- trigonal ZrCu2P2 in #164, (10-13)-oriented surface: r2SCAN specific surface energy 0.9 J m⁻²
- rhombohedral MgInPSe in #160, (11-23)-oriented surface: r2SCAN+rVV10 (remark: perhaps lowered by a distortion) specific surface energy 1.0 J m⁻²
- orthorhombic Sc6Ni2Ge in #71, (110)-oriented surface, no spin: r2SCAN specific surface energy 1.3 J m⁻²
- orthorhombic PaZrCo in #70, (115)-oriented surface, no spin: r2SCAN specific surface energy 1.8 J m⁻²
- CaGa2O4 in Fd-3m, (100) surface: r2SCAN+rVV10 (remark: may be polar) specific surface energy 1.5 J m⁻²
- cubic In4SiS4 in #205, (100)-oriented surface: r2SCAN (remark: may be polar) specific surface energy 0.7 J m⁻²
- monoclinic LaPd3Si2 in #12, (11-3)-oriented surface: r2SCAN specific surface energy 1.2 J m⁻²
- Sc2W3Si4 in Pnma, (011) surface: r2SCAN specific surface energy 2.1 J m⁻²